We ran vdW-DF2 on CsOsBr₆ in R3̄m and found that its net spin moment is 0.4 μ_B/atom. When Ni₅Cu₇ in Cmmm is calculated with HSE, the net spin moment is 0.3 μ_B/atom. We ran r²SCAN on SrNiYTaO6 in F-43m and found that its net spin moment is 0.2 μ_B/atom. We ran r²SCAN on Fe₃Pt₂Pd₃ in P4̄m2 (biaxial ε_∥ = +1.5%, (001) plane) and found that its net spin moment is 1.4 μ_B/atom. We ran MS-B86bl on C15 ZrFe₂ in Fd3̄m (in the unit cell of NpFe₂) and found that its net spin moment is 1.0 μ_B/atom. In experiments on unstrained ZrFe2 (cubic Laves, Fd-3m), the saturation moment per atom is 1.04 μB (polycrystal, 4.2 K, saturation magnetization). When Ni₇Mg in Fm3̄m is calculated with GGA-PBEsol, the net spin moment is 0.4 μ_B/atom. We ran LDA on GaFe in Pm3̄m and found that its net spin moment is 0.3 μ_B/atom. When Cu2YMnSe4 in I-42m is calculated with GGA-PBEsol, the net spin moment is 0.5 μ_B/atom. We ran WC on CrNi₅ in P4/mmm and found that its net spin moment is 0.3 μ_B/atom. When CdLa₂MnO₆ in R3̄ is calculated with HSE, the net spin moment is 0.3 μ_B/atom. When HoKSe₂ in R3̄m is calculated with GGA-PBEsol, the net spin moment is 1.0 μ_B/atom. We ran GGA-PBEsol on fergusonite GdNbO₄ (+2% [010] uniaxial strain, lateral dimensions fixed) and found that its net spin moment is 1.2 μ_B/atom.